Within PBE, rhombohedral CuZnO2 (R3m) is found to have an atomic volume of 12.1 Å³/atom.